Simulation summary

[DFT (PBEsol)] Q³ α-cristobalite SiO2(101) surface (4.9 SiOH nm⁻²), band of the bend of OH bonded to Si (mixed with the Si-O stretch of OH bonded to Si; motion of the slab's own bonds; the lower in wavenumber of 2 such; one mode per cell) at the reacting site before the step O-SiMe3* + WF6 → O-WF5* + SiMe3F (earlier: SiMe3(NMe2) binds at O-H and loses NMe2 as HNMe2), 1.6 nm² supercell (remark: not checked against measurements): IR intensity per cell from the dynamic dipole normal to the surface = 4.7 km/mol